Crystal; Theory; Interface energy [J/m²]
VPd2 on α-Ga2O3(11-20); DFT-r2SCAN; 1.30
Nb₃Rh/silicon(111) interface; DFT-r2SCAN; -0.34
NiGe on N-terminated diamond(111); DFT-r2SCAN; 5.10
iridium/zinc oxide (0001̄) interface; DFT-r2SCAN; 2.41
TaPt3 on 4H-SiC(000-1); DFT-r2SCAN; 1.25
VZn₃/zinc oxide (0001) interface; DFT-r2SCAN; 0.74
Ti₃Au/H-terminated diamond(001) interface; DFT-r2SCAN; 2.24
NbPt₂/indium phosphide (001) interface; DFT-r2SCAN; 0.74
nickel arsenide/AlGaN₂(101̄0) interface; DFT-r2SCAN; 1.86
palladium silicide/germanium(111) interface; DFT-r2SCAN; 0.64
TiRu/indium phosphide (001) interface; DFT-r2SCAN; 0.52
V on InGaP2(110); DFT-r2SCAN; -0.29
trinickel silicide/silicon(001) interface, with interfacial Se; DFT-r2SCAN; 0.80
TaIr on AlGaAs2(001); DFT-r2SCAN; 1.31
niobium monoboride/Ga₂AsSb(110) interface; DFT-r2SCAN; 1.44
ruthenium dioxide/gallium nitride (0001) interface; DFT-r2SCAN; -1.22